Simulation summary

compound; space group; system; method; remark; formation energy E_f [eV]
In2PAs; P3m1; neutral As vacancy (site 1 of 4), 48-atom cell, from the pure elements; HSE06; doubtful: it includes the strain energy of another functional's geometry; 3.0